alpha-cristobalite SiO$_2$ (101) surface, single silanol coverage 4.9 /nm², reaction O-Si(nPr)Cl2* + H2O + H2O → O-Si(nPr)Cl(OH)* + HCl + H2O (co-reactant's ligand exchange; following O-H* + Si(nPr)Cl3 → O-Si(nPr)Cl2* + HCl; the grafted Si is bonded to one O of the surface), 1.63 nm² supercell by rev-vdW-DF2//r²SCAN+rVV10 (remark: not checked against measurements) -> co-adsorption energy of both molecules before reaction (negative if bound) -1.12 eV, reaction energy (from the separated reactants to the separated products) -0.19 eV, reaction energy (from the separated reactants to the separated products, at the best site found) -0.33 eV, reaction energy (from the separated reactants to the adsorbed products, before desorption) -0.99 eV, desorption energy of both gaseous products 0.80 eV